DFT results

With HSE06, we obtain for a La-on-Hf substitution neighboring H in an interstitial position in hafnon (HfSiO4) (charge +1, spin 1/2, about C1 symmetry, nucleus: Si with 4 O at 1.60 to 1.65 Å, 1.65 Å from the atom with the most spin) (remark: the defect's images may have set the spin's place) a N↑ − N↓ in the atom's Voronoi cell of -0.007 electrons, a s-orbital spin population in the atom's PAW sphere of -0.003 electrons, a p-projected spin magnetization within the atom's PAW sphere of -0.007 electrons and a N_d↑ − N_d↓ in the atom's PAW sphere of 0.001 electrons.
Calculations on a B-on-C substitution neighboring a Cl-on-C substitution in 4H-SiC (4H polytype, charge +1, spin 1/2, on the hexagonal site of C and the quasi-cubic site of C, about Cs symmetry, nucleus: C with 4 Si at 1.88 to 1.89 Å, 4.36 Å from the atom with the most spin, mean of 2 alike) with r2SCAN on HSE06 geometries yield a N↑ − N↓ in the atom's Voronoi cell of 0.015 electrons.